Calculated properties

formula  case  theory  remark  result
tetragonal (P42/nmc) phase of HfO₂ doped with Er on 6.25% of cation sites, with 1.56% of the O sites vacant for charge compensation  coherent with the (111) plane of the polar phase at +2% biaxial strain, in its own most stable orientation, one SQS supercell (Hf₃₀Er₂O₆₃)  r²SCAN+rVV10  the tetragonal cell is distorted, and is tetragonal only on average  average Bader charge per Er atom 2.23 e; average Bader charge per Hf atom 2.73 e; average Bader charge per O atom -1.37 e
Hf₀.₅Zr₀.₅O₂:Er (Pca2₁, 6.25% cation-site substitution, 1.56% of O sites vacant for charge balance)  (001) film, +2% epitaxial strain, one Hf₁₅Zr₁₅Er₂O₆₃ SQS supercell  r²SCAN+rVV10  -  average Bader charge per Er atom 2.21 e; average Bader charge per Hf atom 2.73 e; average Bader charge per Zr atom 2.69 e; average Bader charge per O atom -1.36 e